We ran HSE on Ba2GeSe4 (P21/m, #11) and found that its computed Eg is 2.41 eV.
When Ti16C5N3 (R-3m) is calculated with r²SCAN, the formation energy per atom is -0.98 eV atom⁻¹.
We ran r²SCAN on Na7Ti16O32 (I-42m, #121) and found that its rigidity modulus is 56 GPa and its Young modulus is 149 GPa.
We ran r2SCAN+D4 on Bi3S4 (R-3m, #166) and found that its crystal elongation from the Wulff construction is 1, its equilibrium crystal shape (ECS) flatness is 2.24, its dominant facet family's share of the equilibrium crystal shape (ECS) area is 45 %, its weighted surface energy γ̄ (Wulff shape) is 0.21 J/m², its formation energy E_f of 5 nm NPs is -0.266 eV atom⁻¹ and its equilibrium crystal shape (ECS) sphericity Ψ is 0.83.
When Cs7SrPd4I24 (Fmm2, #42) is calculated with HSEsol, the formation energy per atom is -0.94 eV atom⁻¹.
We ran r²SCAN on KNa2GdBr6 (P21, #4) and found that its rigidity modulus is 7 GPa and its Young modulus is 18 GPa.
When defect chalcopyrite HgAl2Se4 is calculated with r2SCAN+rVV10, the magnetic moment per atom is 0.00 μB per atom.
When Ga2BiSb (I-42d) is calculated with r²SCAN, the cell volume per atom is 30.4 Å^3/atom.